Calculated properties

Crystal & Symmetry & Case & Method & Remark & γ$_{surf}$ [J m⁻²] & measured \\
\hline
TiNbCN & C2/m & (010) surface, 7.7 Å film & r²SCAN & - & 3.10 & - \\
(1 0 0)-oriented tetragonal tungsten trioxide surface & P4/ncc, #130 & 7.9 Å thick film & GGA-PBEsol & - & 0.94 & - \\
(11$\bar{2}$0)-oriented iron palladium surface & R$\bar{3}$m, #166 & 5.4 Å thick film & MACE-MPA-0 (machine-learned potential) & - & 1.65 & - \\
(11$\bar{2}$0)-oriented LiPd surface & P$\bar{6}$m2, #187 & 6.9 Å thick film & GGA-PBEsol & - & 1.33 & - \\
(1 1 0)-oriented Sc$_3$InN$_4$ surface & P4/mmm, #123 & 4.6 Å thick film & r²SCAN+D3(BJ)-ATM & - & 1.39 & - \\
(1 0 1)-oriented RuNiSi$_4$ surface & P4/mmm, #123 & 6.4 Å thick film & GGA-PBE & - & 1.08 & - \\
SrPd2As2 & I4/mmm & (100) surface, 6.5 Å film & MACE-MPA-0 (machine-learned potential) & - & 0.75 & - \\
(1 1 0)-oriented iridium oxide surface & P4$_2$/mnm, #136 & 6.3 Å thick film & r²SCAN+D3(BJ) & - & 1.97 & - \\
(1 1 0)-oriented L10 NiFe surface & P4/mmm, #123 & 10.5 Å thick film & LDA & doubtful: it includes the strain energy of another functional's geometry & 3.01 & - \\
(1 0 0)-oriented GaAlTeO$_6$ surface & P$\bar{4}$2$_1$m, #113 & 6.9 Å thick film & r²SCAN & - & 1.53 & - \\
(1 0 0)-oriented LaIrSi$_3$ surface & I4mm, #107 & 4.3 Å thick film & r²SCAN+rVV10 & doubtful: it includes the strain energy of another functional's geometry & 1.57 & - \\
(0 0 1)-oriented Mn$_2$SiGe surface & P2$_1$, #4 & 9.2 Å thick film & r²SCAN & doubtful: it includes the strain energy of another functional's geometry & 1.55 & - \\
SiC & Ama2 & (100) surface, 8.6 Å film & PET-OMat-S (machine-learned potential) & - & 0.19 & SiC (phase not stated): mean surface energy 2.8 J/m² (ceramic) \\
(1 0 0)-oriented Si$_5$C$_3$Ge$_2$ surface & C2, #5 & 7.6 Å thick film & LDA & doubtful: it includes the strain energy of another functional's geometry & 1.87 & - \\
(1 1 0)-oriented 3C-aluminum nitride surface & - & 9.3 Å thick film & r²SCAN & doubtful: it includes the strain energy of another functional's geometry & 2.51 & - \\
(11$\bar{2}$0)-oriented CaZn$_2$P$_2$ surface & P$\bar{3}$m1, #164 & 4.0 Å thick film & r²SCAN & - & 0.81 & - \\
(11$\bar{2}$0)-oriented 2H delafossite copper indium oxide surface & - & 8.2 Å thick film & LDA & - & 1.10 & - \\
(0 0 1)-oriented C49-titanium disilicide surface & - & 8.9 Å thick film & optB88-vdW & doubtful: it includes the strain energy of another functional's geometry & 1.68 & - \\
(1 0 0)-oriented Co$_2$GeSi surface & P2$_1$, #4 & 9.1 Å thick film & GGA-PBE & - & 1.44 & - \\
MgCuSn & F-43m & (110) surface, 8.8 Å film & LDA & doubtful: it includes the strain energy of another functional's geometry & 1.07 & - \\
(11$\bar{2}$0)-oriented MgZnO$_2$ surface & R3m, #160 & 8.2 Å thick film & GGA-PBE & - & 1.09 & - \\
(11$\bar{2}$0)-oriented delafossite silver indium oxide surface & - & 6.6 Å thick film & vdW-DF-cx & doubtful: it includes the strain energy of another functional's geometry & 1.14 & - \\
(11$\bar{2}$0)-oriented Ga$_2$NP surface & P3m1, #156 & 3.6 Å thick film & LDA & doubtful: it includes the strain energy of another functional's geometry & 0.65 & - \\
(0 1 0)-oriented HfTi$_2$NbN$_4$ surface & C2/m, #12 & 6.1 Å thick film & r²SCAN+SOC & doubtful: it includes the strain energy of another functional's geometry & 2.85 & - \\